Simulation summary

HSE06 hybrid DFT gives the Inᵢ⁰ defect in Ca₅In₂ (space group C2/c, #15) (28-site supercell, μ_In at the In-rich limit) (remark: doubtful: it includes the strain energy of another functional's geometry) a formation energy of -0.3 eV.
HSE06+D3(BJ) predicts that the V_Sc⁰ defect (site 3 of 3) in ScSbSeTe₂ (space group P1, #1) (30-atom host supercell, chemical potentials taken from the elemental phases) (remark: doubtful: it includes the strain energy of another functional's geometry) has a formation energy of 5.6 eV.
r2SCAN meta-GGA predicts that a neutral O vacancy (site 2 of 5) in PbBAsO5 (space group P31) (24-atom cell, from the pure elements) has a formation energy of 2.6 eV.
GGA-PBEsol predicts that the Seᵢ⁰ defect in Cd₃Zn₃S₅Se (space group P1, #1) (24-atom host supercell, chemical potentials taken from the elemental phases) (remark: doubtful: it relaxed to a cell whose proportions differ from the given one's by over 8%) has a formation energy of 1.6 eV.
r2SCAN meta-GGA gives the v_O⁰ defect (site 1 of 4) in V₃MnO₈ (space group C2, #5) (24-atom host supercell, chemical potentials taken from the elemental phases) (remark: not the ground state) a formation energy of 5.2 eV.
GGA-PBEsol predicts that the V_C⁰ defect in GeSiC (space group P-3m1, #164) (24-atom host supercell, chemical potentials taken from the elemental phases) has a formation energy of 0.9 eV.
GGA-PBEsol predicts that the V_Ti⁰ defect in TiRhP (space group P31m, #157) (27-atom host supercell, chemical potentials taken from the elemental phases) has a formation energy of 3.1 eV.
SevenNet-0 (machine-learned potential) predicts that the Hᵢ⁰ defect in In₆GaN₇ (space group R-3, #148) (28-atom host supercell, chemical potentials taken from the elemental phases) has a formation energy of 1.0 eV.
r2SCAN meta-GGA predicts that a neutral Si vacancy in LaZnSi (space group I41md) (30-atom cell, from the pure elements) has a formation energy of 2.3 eV.
GGA-PBEsol predicts that the V_Ta⁰ defect in Ti₅Ta₂Pd (space group Fmm2, #42) (32-atom host supercell, chemical potentials taken from the elemental phases) has a formation energy of 1.5 eV.
HSE06 hybrid DFT gives the Nᵢ⁰ defect in Sc₂Pd₂Pb (space group P4/mbm, #127) (30-atom host supercell, chemical potentials taken from the elemental phases) (remark: doubtful: it includes the strain energy of another functional's geometry) a formation energy of -0.4 eV.
r2SCAN+SOC predicts that the Laᵢ⁰ defect in La₂Au₄InGa₃ (space group P-4m2, #115) (30-atom host supercell, chemical potentials taken from the elemental phases) (remark: doubtful: it includes the strain energy of another functional's geometry) has a formation energy of 2.1 eV.